Zr<sub>3</sub>V<sub>3</sub>C<sub>5</sub>N (P4/mmm) (on the lattice of Ti3V3C5N) was studied in r²SCAN, where its DOS within ~0.4 eV of E<sub>F</sub> equals 0.423 states/eV per atom.
Within MS0, Ca<sub>3</sub>FeNb<sub>2</sub>O<sub>9</sub> (calcium iron niobium oxide) (P-3m1) (remark: doubtful: it includes the strain energy of another functional's geometry) is found to have a ΔH<sub>f</sub> of -2.75 eV atom⁻¹.
Within PBEsol, K<sub>2</sub>SnH<sub>6</sub> (potassium tin hydride) (Fm-3m) is found to have a calculated energy band gap of 0.95 eV.
Within r²SCAN, ZnAl2SnO6 (R3) is found to have a ΔH<sub>f</sub> of -2.48 eV atom⁻¹.
TiSnPtSe<sub>6</sub> (titanium tin platinum selenide) (P3m1) (+1.2% biaxial strain in the (0001) plane) was studied in r2SCAN+D3(BJ) (remark: without LO-TO splitting), where its ω<sub>max</sub>(Γ) equals 270 cm^-1.
IrNi<sub>2</sub>InB (iridium nickel indium boride) (P4/mmm) was studied in MACE-MPA-0 (machine-learned potential), where its volume equals 12.9 Å³ per atom.
CaMgPCl (R-3m) was studied in rVV10 (remark: without LO-TO splitting), where its ω<sub>max</sub>(Γ) equals 333 cm^-1.
RbMgTlF4 (I4mm) (-2.4% biaxial strain in the (001) plane) was studied in r2SCAN+D4 (remark: without LO-TO splitting), where its ω<sub>max</sub>(Γ) equals 525 cm^-1.
Within r²SCAN, Ag<sub>7</sub>TaO<sub>6</sub> (silver tantalum oxide) (R3) is found to have a density of 7.748 g/cm³, a mean NN distance of 2.070 angstrom, a unit-cell edge length a of 6.626 angstrom, a unit cell dimension c of 17.45 angstrom and a mean distance between the Ag site and its first-shell neighbors of 2.454 angstrom.
CuInPbTe3Se (P1) was studied in r²SCAN, where its ΔH<sub>f</sub> equals -0.27 eV atom⁻¹.
Within PBEsol, ordered AlAs<sub>0.25</sub>Sb<sub>0.75</sub> (P-4m2) is found to have a minimum optical phonon frequency ω<sub>min</sub> at the Γ point (imaginary modes negative) of 55.20 cm^-1.
Nb<sub>2</sub>Ni intermetallic (I4/mcm) was studied in LDA, where its DOS within ~0.2 eV of E<sub>F</sub> equals 1.214 states/eV per atom.
Within HSE06+BSE, CsRb<sub>2</sub>BiF<sub>6</sub> (cesium rubidium bismuth fluoride) (R3) is found to have a binding energy of the lowest Q = 0 exciton of 1.991 eV, an energy of the first bright exciton of 4.308 eV and a n at 589 nm including e–h interaction of 1.633.
Within r²SCAN, LaZnAl intermetallic (Imm2) (-2% biaxial strain in the (001) plane) is found to have a volume of 22.5 Å³ per atom.
Within r2SCAN+rVV10, Ti<sub>4</sub>Cr<sub>4</sub>CN<sub>3</sub> (I4mm) is found to have a ΔH<sub>f</sub> of -1.08 eV atom⁻¹.
Within HSE06, ordered GaP<sub>0.25</sub>As<sub>0.25</sub>Sb<sub>0.5</sub> (Amm2) is found to have a calculated energy band gap of 0.73 eV.